Simulation summary

compound, space group, system, functional, result
Sr24Nb15SbO64, "R3m, No. 160", -, r2SCAN, atomic volume 16 Å3/atom
Os3Pt, "I4/mmm, No. 139", -, r2SCAN, K0 388 GPa
ZrS3, P21/m, "neutral S vacancy, S-rich", HSE06+D3, E_f 0.9 eV
ZrTe2Br2, C2/m, -, HSE06+D3, calculated Eg^dir 0.52 eV; calculated E_gap with SO coupling 0.38 eV; mass per unit volume 5.86 g cm⁻³; energy relative to competing phases 43 meV atom⁻¹